DFT results

When ordered BaSe0.25S1.75 (P1) is calculated with PBE0 (remark: doubtful: it includes the strain energy of another functional's geometry), the energy of mixing from BaSe2 and BaS2 in the C2/c structure is 6.070 meV/atom.